| Compound | Space group | System | Functional | Remark | Result |
|---|---|---|---|---|---|
| C-type Y2O3 | - | Cu atom occupying an Y lattice site, on the Y site with 6 O neighbours at a mean 2.28 Å, net spin 1 μB at charge -1 and 0 μB at charge -2 | HSE06 + one-dimensional multiphonon theory | it has rearranged away from the named sites; depends on where the coupling is taken; such values missed their lab check badly, and real capture can be far faster | σn (direct multiphonon, 300 K, q = -1) 4e-17 cm²; σn (direct multiphonon, 150 K, q = -1) 6.4e-18 cm²; σn (direct multiphonon, 450 K, q = -1) 1.1e-16 cm²; nonradiative electron capture coefficient at 300 K, direct multiphonon emission, for a center initially in charge state -1 6.5e-10 cm³/s; activation energy of the electron capture cross-section near 300 K, charge state -1 0.07 eV |
| the reaction CH3CH2OH* → CH2CH2OH* + H* on Ru(0001) precovered with 1.9 (Cp) per nm² | - | 1.59 nm² cell | harmonic transition-state theory on RPBE//rev-vdW-DF2 | - | lg(k_rev/s⁻¹) at 300 °C, site-normalised, unit coverages 5.4 |
| gas-phase dissociative ionization e⁻ + Ti(CH2tBu)Cl3 → Ti(CH2tBu)Cl2 + Cl⁺ + 2 e⁻ | - | - | r2SCAN-D4//ωB97X-D3(BJ) | not checked against measurements | thermochemical threshold Eth(0 K) 17.56 eV |
| amorphous In-Ga mixed oxide with a molar In-to-Ga ratio of 1:5 | - | H atom (neighbours Ga at 1.58 Å (which has 3 O), In at 2.16 Å (4 O); nearest O at 2.46 and 2.58 Å) at an O vacancy with one H 3.0 Å away (charge 0; as H on metal; the missing O was bonded to 3 Ga; the metals nearest to the vacant site are Ga at 1.6 Å, Ga at 1.8 Å, Ga at 2.2 Å, Ga at 3.5 Å and Ga at 3.5 Å) | r²SCAN | not checked against measurements; a learned potential made the glass; this form is never the stable one in HSE06 | ¹H isotropic hyperfine coupling constant 6.4 MHz; principal value of A(¹H) with the smallest magnitude 4.3 MHz; intermediate-magnitude principal value of the ¹H hyperfine tensor 4.6 MHz; largest-magnitude principal value of the ¹H hyperfine tensor 10.4 MHz |
| β-Ga2O3 | C2/m, #12 | Mo atom occupying a Ga lattice site, charge 0, spin 3/2, on the Ga site with 6 O at a mean 2.00 Å, about Cs symmetry | r2SCAN on HSE06 geometries | - | combined contribution of all gallium atoms to the net spin magnetisation 0.08 electrons; combined contribution of all molybdenum atoms to the net spin magnetisation 2.42 electrons; combined contribution of all oxygen atoms to the net spin magnetisation 0.51 electrons |
| adsorbate-free 4H-SiC(11-20) surface | - | O atom (bonded to 3 Si of the surface) of adsorbed atomic O, coverage 0.93 per nm² | PBEsol ΔSCF on r2SCAN+rVV10 geometries | not checked against measurements; a bond of the surface opens | O 1s chemical shift referenced to the oxygen atom bonded to 2 H in the free H2O molecule -2.07 eV |
| antiferrodistortive SrTiO3 | - | Ru atom occupying a Ti lattice site, charge -1, spin 1/2, about C4h symmetry, nucleus: Ti with 6 O at 1.90 to 1.99 Å, 3.88 Å from the atom with the most spin, mean of 4 alike | DD-PBE0 on HSE06 geometries | hardly checked against measurements for such a metal; some of the distortion may be the host's own | ⁴⁷Ti Fermi contact term a_iso 0.89 MHz; dipolar hyperfine constant T for ⁴⁷Ti (A∥ = a_iso + 2T) 0.23 MHz |
| one Br atom on free-standing graphene with a divacancy whose 4 rim atoms are replaced by N | - | - | rev-vdW-DF2 on r2SCAN+rVV10 geometries | r2SCAN+rVV10 missed the one such barrier measured; partly strain, at r2SCAN+rVV10's lattice constant | energy of the penetration transition state with respect to the isolated atom 2.23 eV; through-sheet TS energy relative to ½ Br2 3.46 eV; penetration TS energy referenced to an adatom on the defect-free sheet 3.09 eV |
| defect complex of an oxygen vacancy and an added sulfur atom near the a-SiO2/a-InGaZnO4 heterointerface | - | 0.3 Å into the amorphous SiO2 from interface 1 | TASK | one site in one model; one charge is only metastable; the passivant doesn't stay bonded at the defect; includes a wider rearrangement of the stack; an unsure charge correction; its depth differs with its charge; the same calculation in HSE06 missed its lab check | trap energy ET − EV for the +6/+5 transition, with respect to the a-InGaZnO4 valence band -1.42 eV; trap energy ET − EV for the +5/+4 transition, with respect to the a-InGaZnO4 valence band -0.42 eV |
| all-amorphous HfO2-on-InGaZnO4 stack | - | Ga atom (bonded to 4 O at 1.93 to 2.12 Å; 1.5 Å from the defect's centre; 1.8 Å into the amorphous InGaZnO4 from the interface) at an O vacancy (charge 0; 0.9 Å into the amorphous InGaZnO4 from the interface) in a stack | HSE06 | one small model of the interface | IAO partial charge on Ga in the ground state 0.65 e |
| amorphous InGaZnO4 with 6.9 OH/nm² | - | band of the O-H stretch of hydrogen-bonded OH bonded to Ga and In (one mode per cell) at the reacting site before the step O-H* + O-SiMe2(NMe2)* → (O)2SiMe2* + HNMe2 (earlier: SiMe2(NMe2)2 binds at O-H and loses NMe2 as HNMe2), 1.2 nm² cell | PBEsol | not checked against measurements; one small patch, and a learned potential made the glass; rough, from few k-points | IR intensity per cell summed over both in-plane directions 1900 km/mol |
| amorphous multicomponent oxide with In, Ga and Zn cations in a mole ratio of 5:1:6 | - | In atom (bonded to 6 O; 3.34 Å from the defect) at two interstitial H from a split H2 (charge 0; as one H on metal and a hydroxyl; the metals nearest to either H are Zn at 1.7 Å, Zn at 1.8 Å, In at 2.7 Å, Zn at 2.7 Å and Zn at 2.7 Å) | LAK on r2SCAN geometries | such values missed their lab check, which had only other elements; a learned potential made the glass | C_Q(¹¹⁵In) 153 MHz |
| the reaction CH3NH* → CH3N* + H* on Mo/Si-terminated tetragonal MoSi2(110) | - | - | rev-vdW-DF2 | this method missed its lab check | Ea from the adsorbed reactant 0.97 eV |
| monoclinic HfO2(-111):S (5.3 S per nm² in place of O, initially bare) | - | recoil ejection of HfS3 from the surface, kick along the outward normal to the group HfS3 as a whole with ligands that it shared with its neighbours, which has 3 Hf-O and 5 S-Hf bonds to the surface and whose Hf lies 1.44 Å below the highest atom, 1.31 nm² cell at 0 K, one trajectory after a recoil of 17.5 eV, the departing fragment being the kicked atoms with any ligands that hung on them, less any that have broken away | r2SCAN molecular dynamics | - | magnetic moment within the departing fragment's atomic spheres at 176.72 fs 0.00 Bohr magnetons; magnetic moment within the departing fragment's atomic spheres at 194.71 fs 0.00 Bohr magnetons; magnetic moment within the departing fragment's atomic spheres at 223.99 fs 0.00 Bohr magnetons; magnetic moment within the departing fragment's atomic spheres at 271.9 fs 0.00 Bohr magnetons |
| Ge(100)-(2×1), with one OH and one H on each dimer, and every OH on the same side of the row | - | etch step (*Ge)2(*GeH)Ge(OH) + H2O(g) → (*Ge)2Ge(OH)2 + *GeH2 (H2O breaking the Ge-Ge dimer bond), at the Ge that starts bonded to O at 1.80, Ge at 2.44, Ge at 2.45 and Ge at 2.51 Å, whose 2.51 Å bond breaks, 1.28 nm² cell | r2SCAN+rVV10 | - | out-of-plane dipole change per cell with the reaction products still adsorbed (relative to the surface before reaction, positive outwards) 0.11 e Å |
| (001)-oriented tetragonal P4mm BaTiO3 sandwiched between a SrO-terminated SrRuO3(001) bottom electrode and a SrO-terminated SrVO3(001) top electrode, electrodes shorted | - | 17 cation planes thick, ending in TiO2, cubic perovskite SrRuO3 and cubic perovskite SrVO3 strained to fit the film, abrupt single-domain model, polarized away from the top interface | r2SCAN+rVV10 | not checked against measurements | εzz at the film center (relative to bulk at the same in-plane lattice) -0.4 %; mean out-of-plane polar cation–anion off-centring in the bulk material 0.14 Å |